Calculated properties

compound & system & theory & remark & initial-state O 1s binding energy relative to the average for oxygen in the defect-free film [eV] & O 1s binding energy shift without final-state effects, relative to the same atom in the absence of the defect [eV] \\
\hline
amorphous InGaZnO4 (cooled at 3 K/ps) & O atom (bonded to 1 In and 3 Zn; 2.89 Å from the defect) at an O vacancy holding one H (charge -1; as H on metal; the missing O was bonded to 1 Ga and 3 Zn; nearest metals Zn at 2.0 Å, Ga at 2.0 Å, In at 2.1 Å, Zn at 2.8 Å and Ga at 2.9 Å) & DFT-r2SCAN & not checked against measurements; a learned potential made the glass; metals trap two of the electrons, and in HSE06 such forms are almost never as stable as charge +1; without the cell's charged background, about 0.2 eV higher per unit of positive charge; with the core hole its sign may differ & 0.15 & 0.12 \\